With DFT (PBE), we obtain for a (100)-oriented LaSi2TaO8 surface [#119] (10.3 Å film) (remark: doubtful: it includes the strain energy of another functional's geometry) a surface energy σ of 0.35 J m-2.
With r2SCAN+rVV10, we obtain for a (010)-oriented Pb3S2Se surface [#71] (9.0 Å film) a surface energy σ of 0.41 J m-2.
With PET-MAD-S 1.6 (machine-learned potential), we obtain for a (101)-oriented D0c Pt3Al surface (6.7 Å film) a surface energy σ of 1.75 J m-2.
Calculations on the (11-20) surface of In2GaN3 [P3m1] (6.8 Å film) with DFT (PBE) (remark: doubtful: it includes the strain energy of another functional's geometry) yield a surface energy σ of 1.31 J m-2.
Calculations on the (110) surface of TiNbRu2 [P4/mmm] (6.5 Å film) with DFT (PBE) (remark: doubtful: it includes the strain energy of another functional's geometry) yield a surface energy σ of 2.34 J m-2.
Calculations on a (110)-oriented ZrSi2-type hafnium disilicide surface (3.6 Å film) with PW91 (remark: doubtful: it includes the strain energy of another functional's geometry) yield a surface energy σ of 1.97 J m-2.
With r2SCAN meta-GGA, we obtain for the (11-20) surface of MgZnSe2 [R3m] (4.0 Å film) (remark: doubtful: it includes the strain energy of another functional's geometry) a surface energy σ of 0.40 J m-2.
With DFT (PBE), we obtain for a (010)-oriented CdHg4Se4Te surface [#44] (4.5 Å film) a surface energy σ of 0.10 J m-2.
Calculations on a (100)-oriented ZrTiSi2 surface [#11] (15.4 Å film) with optB86b-vdW (remark: doubtful: it includes the strain energy of another functional's geometry) yield a surface energy σ of 2.06 J m-2.
Calculations on a (010)-oriented YSc2AlN4 surface [#8] (4.7 Å film) with PET-OMAD-S (machine-learned potential) yield a surface energy σ of 2.81 J m-2.
With DFT (PBEsol), we obtain for a (101)-oriented SrCo2Ge2 surface [#139] (7.5 Å film) a surface energy σ of 1.33 J m-2.
Calculations on a (110)-oriented Ti2SnN3Br surface [#123] (10.8 Å film) with DFT (PBE) (remark: doubtful: it includes the strain energy of another functional's geometry) yield a surface energy σ of -0.57 J m-2.
With DFT (PBE), we obtain for a (110)-oriented HfZrC2 surface [#123] (9.4 Å film) (remark: doubtful: it includes the strain energy of another functional's geometry) a surface energy σ of 1.68 J m-2.
Calculations on the (100) surface of theta-Al2O3 [C2/m] (17.4 Å film) with DFT (PBE) yield a surface energy σ of 0.62 J m-2. In the lab, Al2O3 (phase not stated) shows a mean surface energy of 0.905 J/m² (polycrystal).
With r2SCAN meta-GGA, we obtain for a (10-10)-oriented stage-1 LiC6 surface (7.5 Å film) (remark: doubtful: it includes the strain energy of another functional's geometry) a surface energy σ of 4.03 J m-2.
With SevenNet-0 (machine-learned potential), we obtain for a (100)-oriented PtNiGe2 surface [#31] (5.5 Å film) a surface energy σ of 0.95 J m-2.
With PET-MAD-S 1.6 (machine-learned potential), we obtain for the (100) surface of YB4 [P4/mbm] (14.2 Å film) a surface energy σ of 2.50 J m-2.
Calculations on a (001)-oriented Cu2As surface [#129] (11.9 Å film) with DFT-LDA (remark: doubtful: it includes the strain energy of another functional's geometry) yield a surface energy σ of 0.99 J m-2.
With r2SCAN meta-GGA, we obtain for a (100)-oriented Ru2CoCuAl2 surface [#65] (4.1 Å film) (remark: doubtful: it includes the strain energy of another functional's geometry) a surface energy σ of 2.20 J m-2.
Calculations on a (0001)-oriented hexagonal close-packed metallic rhodium surface (10.8 Å film) with DFT (PBE) (remark: doubtful: it includes the strain energy of another functional's geometry) yield a surface energy σ of 1.95 J m-2.
Calculations on the (001) surface plane of WGe2 (tungsten digermanide) [#139] (12.4 Å film) with DFT (PBE) yield a surface energy σ of 1.50 J m-2.
With DFT (PBE), we obtain for a (010)-oriented Ge2N2O surface [#36] (5.8 Å film) a surface energy σ of 1.45 J m-2.
Calculations on the (001) surface of rock-salt ScN [Fm-3m] (20.3 Å film) with LAK (remark: doubtful: it includes the strain energy of another functional's geometry) yield a surface energy σ of 1.28 J m-2.
With PET-OMat-S (machine-learned potential), we obtain for the (11-20) surface of InAlAsSb [R3m] (6.5 Å film) a surface energy σ of 0.50 J m-2.
Calculations on the (010) surface of CdAs [Pbca] (3.9 Å film) with DFT (PBEsol) yield a surface energy σ of 0.44 J m-2.
Calculations on a (001)-oriented PdSbSe surface [#198] (12.6 Å film) with DFT (PBE) (remark: doubtful: it includes the strain energy of another functional's geometry) yield a surface energy σ of 0.43 J m-2.
Calculations on the (010) surface plane of NiP (nickel monophosphide) [#61] (6.9 Å film) with DFT (PBEsol) yield a surface energy σ of 1.06 J m-2.
With PBEsol+D3, we obtain for a (001)-oriented LiAg surface [#141] (4.5 Å film) (remark: doubtful: it includes the strain energy of another functional's geometry) a surface energy σ of 1.09 J m-2.
With r2SCAN meta-GGA, we obtain for a (10-10)-oriented NiAs-type chromium antimonide surface (3.5 Å film) (remark: doubtful: it includes the strain energy of another functional's geometry) a surface energy σ of 0.94 J m-2.
Calculations on a (110)-oriented Cs2PtH3F3 surface [#42] (12.4 Å film) with r2SCAN meta-GGA yield a surface energy σ of 0.17 J m-2.
Calculations on a (110)-oriented L10 NiFe surface (3.5 Å film) with EAM (force field) yield a surface energy σ of 1.91 J m-2.
Calculations on a (110)-oriented CoNiCu2 surface [#47] (6.1 Å film) with MACE-MPA-0 (machine-learned potential) yield a surface energy σ of 1.57 J m-2.